orthorhombic Li4SrCu2(010) slab (No. 65) / r2SCAN meta-GGA / surface energy per unit area 0.48 J m-2